Computed values

vdW-DF-cx gives ScTaAl4 (F-43m) a softest optical mode frequency at q = 0 (negative if unstable) of 131.1 cm^-1.
PBEsol gives Mg2Zn3CdS2Se4 (P1) (-1.5% biaxial strain in the (100) plane) a softest optical mode frequency at q = 0 (negative if unstable) of 47.89 cm^-1.
PET-OMat-S (machine-learned potential) predicts that niobium diphosphide (NbP₂) (C2/m, no. 12) (+1% biaxial strain in the (001) plane) has a softest optical mode frequency at q = 0 (negative if unstable) of 154.0 cm^-1.
SevenNet-0 (machine-learned potential) gives the lanthanum platinum antimonide LaPtSb (P6₃/mmc, no. 194) a softest optical mode frequency at q = 0 (negative if unstable) of 25.07 cm^-1.
PBEsol predicts that the hafnium niobium tungsten phosphide HfNb₂WP₄ (Pmm2, no. 25) has a softest optical mode frequency at q = 0 (negative if unstable) of 77.70 cm^-1.
PET-OMat-S (machine-learned potential) predicts that InAl₂B₂As₅ (R3m, no. 160) (+1.12% shear strain between [11-20] and [0001]) has a softest optical mode frequency at q = 0 (negative if unstable) of 34.85 cm^-1.
PBEsol gives LuRuIn₅ intermetallic (P4/mmm, no. 123) a softest optical mode frequency at q = 0 (negative if unstable) of 73.72 cm^-1, a basal-plane resistivity due to electron-phonon scattering at 300 K of 18.33 micro-ohm cm, a phonon-induced electrical resistivity in the c direction at 300 K of 21.45 micro-ohm cm, a λe-ph of 0.314 and an electronic mean free path ℓ at 300 K of 8.987 nm.
LDA gives RbK4AuP2 (R-3m) a softest optical mode frequency at q = 0 (negative if unstable) of 45.75 cm^-1.
HSE06 gives NbIrCo intermetallic (P6₃/mmc, no. 194) (+3.6% uniaxial strain along [11-20]) a softest optical mode frequency at q = 0 (negative if unstable) of 92.24 cm^-1.
PBEsol gives the strontium gallium oxide SrGa₄O₇ (C2/c, no. 15) a softest optical mode frequency at q = 0 (negative if unstable) of 71.17 cm^-1, an average ε∞ of 3.382 and a long-wavelength index of refraction (isotropic average) of 1.839.
PBEsol gives Ga₂NP (R3m, no. 160) (-3% biaxial strain in the (0001) plane) a softest optical mode frequency at q = 0 (negative if unstable) of 62.64 cm^-1.
PET-OMAD-S (machine-learned potential) gives the lithium indium bismuth telluride Li₂InBiTe₄ (P2/m, no. 10) a softest optical mode frequency at q = 0 (negative if unstable) of 32.20 cm^-1.
PET-MAD-S 1.6+D3(BJ) (machine-learned potential) predicts that kawazulite (Bi₂Te₂Se) (+3.6% shear strain between [11-20] and [1-100]) has a softest optical mode frequency at q = 0 (negative if unstable) of 36.00 cm^-1.
r2SCAN predicts that Cd₂Hg₂S₃Se (Amm2, no. 38) has a softest optical mode frequency at q = 0 (negative if unstable) of 20.58 cm^-1, a lattice thermal conductivity at 300 K, averaged over x, y and z of 1.264 W/(m K) and a mean phonon thermal conductivity κph at 300 K, excluding phonon-isotope scattering of 1.274 W/(m K).
r2SCAN predicts that Ag₂ZnGeTe₄ (I-42m, no. 121) has a softest optical mode frequency at q = 0 (negative if unstable) of 33.68 cm^-1.
r2SCAN gives NbMo₂SiC₄ (P3m1, no. 156) a softest optical mode frequency at q = 0 (negative if unstable) of 108.5 cm^-1.
PET-OMat-S (machine-learned potential) predicts that Al₂Sn₂Se₃S (Fmm2, no. 42) (-3% uniaxial strain along [010]) has a softest optical mode frequency at q = 0 (negative if unstable) of 48.65 cm^-1.
PBEsol gives Mg₂Zn₂STe₃ (Pmm2, no. 25) a softest optical mode frequency at q = 0 (negative if unstable) of 41.02 cm^-1.
GFN1-xTB (tight binding) gives hexagonal-diamond germanium (P6₃/mmc, no. 194) (-1.2% biaxial strain in the (11-20) plane) a softest optical mode frequency at q = 0 (negative if unstable) of 46.46 cm^-1.
SevenNet-0 (machine-learned potential) gives V₂FePd₅ intermetallic (I4/mmm, no. 139) a softest optical mode frequency at q = 0 (negative if unstable) of -81.59 cm^-1.
PBEsol+D3(BJ)-ATM gives ordered MgTe₀.₂₅Se₀.₇₅ (Pm-3m, no. 221) a softest optical mode frequency at q = 0 (negative if unstable) of 50.04 cm^-1.
PBEsol predicts that the rubidium cesium indium selenide RbCsIn₂Se₄ (P-6m2, no. 187) has a softest optical mode frequency at q = 0 (negative if unstable) of 31.54 cm^-1.
PET-MAD-S 1.6 (machine-learned potential) predicts that ordered PdGe₀.₅Si₀.₅ (P4mm, no. 99) has a softest optical mode frequency at q = 0 (negative if unstable) of 86.19 cm^-1.
PBEsol predicts that Pd5Ge (C2/m) (on the lattice of Ni5Ge) has a softest optical mode frequency at q = 0 (negative if unstable) of 162.1 cm^-1.